DFT results

Q: What does DFT-PBEsol give for Pb2HfTiN4 (space group Cm) (1 + 1 superlattice)?
A: The mean distance from Ti to its 4 nearest neighbours is 1.920 Å and the mean distance from Hf to its 4 nearest neighbours is 2.048 Å.